Computed values

r2SCAN+rVV10 run on Y3RhTe in P21/m finished: D(EF) = 0.66 per eV per atom
r2SCAN+rVV10 run on KNaHfBr6 in P-31c finished: electron density-of-states effective mass = 10 m_0, effective density of states in the conduction band at 300 K = 8.3e+20 per cm³, energy separation to the next conduction band = 0.00 eV, hole effective mass mp* = 7.0 m_0, effective hole mass for density of states calculations = 15 m_0, Nv at 300 K = 1.5e+21 per cm³
r2SCAN+U+rVV10 run on CsMgMn2I8 in R-3 finished: Cs 5p orbital occupancy per atom = 6.0, mean energy of the filled cesium 5p states measured from the Fermi level = -7.62 eV, Mn 3d orbital occupancy per atom = 5.3, mean energy of the filled manganese 3d states measured from the Fermi level = -3.77 eV, I 5p orbital occupancy per atom = 5.5, mean energy of the filled iodine 5p states measured from the Fermi level = -1.61 eV
r2SCAN run on CrFe2CoP2 in Pmc21 finished: B/G = 1.55, compressional wave velocity = 6.39 km/s, transverse elastic wave velocity vt = 3.76 km/s, Debye velocity = 4.17 km/s, Debye temperature = 552 K, κph,min = 1.5 W m-1 K-1
r2SCAN run on ZrNbC2 in P4/mmm finished: D(EF) = 0.30 per eV per atom
r2SCAN+rVV10 run on K2TlPaSe4 in P2/m finished: elastic tensor component C11 = 45.8 GPa, elastic tensor component C12 = 14.9 GPa, elastic tensor component C13 = 17.9 GPa, elastic tensor component C22 = 65.9 GPa, elastic tensor component C23 = 23.1 GPa, elastic tensor component C33 = 54.2 GPa
r2SCAN run on MgAgInGa in R3m finished: mean Bader charge on magnesium atoms = 1.55 e, mean Bader charge on silver atoms = -0.86 e, mean Bader charge on indium atoms = -0.16 e, mean Bader charge on gallium atoms = -0.52 e
r2SCAN run on NASICON Ti2(PO4)3 finished: average Bader volume of Ti = 6.7 Å^3, average Bader volume of P = 2.8 Å^3, average Bader volume of O = 16.2 Å^3
r2SCAN run on LaMg4Ag2 in Cmmm finished: ε1 at 633 nm = -15, ε2 at 633 nm = 13
r2SCAN run on silver indium sulfide in R-3m finished: band-gap shift per unit pressure = -20.9 meV/GPa, calculated ∂Eg/∂(ln V) = 1.59 eV, modulus of hydrostatic compression = 76.0 GPa [experiment: AgInS2 (chalcopyrite, I-42d): bulk modulus = 54.1 GPa]
r2SCAN run on Sr2Cu2Si in C2/c finished: elastic tensor component C46 = 7.0 GPa
r2SCAN run on TiNiPtGa in I-4m2 finished: Ti 3d contribution to N(EF) in states per eV per Ti atom = 0.30, Ni 3d contribution to N(EF) in states per eV per Ni atom = 0.16, Pt 5d contribution to N(EF) in states per eV per Pt atom = 0.046, Ga 4s contribution to N(EF) in states per eV per Ga atom = 0.002, Ga 4p contribution to N(EF) in states per eV per Ga atom = 0.072
r2SCAN+U run on CaSnVF6 in P-31c finished: mean Bader charge on calcium atoms = 1.68 e, mean Bader charge on tin atoms = 1.69 e, mean Bader charge on vanadium atoms = 1.61 e, mean Bader charge on fluorine atoms = -0.83 e
r2SCAN run on Sc2HfAs2 in P4/mbm finished: unscreened plasma energy of the conduction electrons = 2.54 eV, minimum Drude plasma frequency over polarization directions = 2.28 eV, lowest-energy plasmon = 18.03 eV, absorptance averaged over the solar spectrum in the opaque limit = 53 %, visible light transmittance of a 10 nm film = 28 %, hyperbolic bandwidth = 0.00 eV
r2SCAN run on Sr4GaGe3 in Pmm2 finished: calculated band gap Eg = 0.00 eV
r2SCAN+rVV10 run on Sc2BrCl2 in C2/m finished: mean Bader charge on scandium atoms = 1.12 e, mean Bader charge on bromine atoms = -0.71 e, mean Bader charge on chlorine atoms = -0.76 e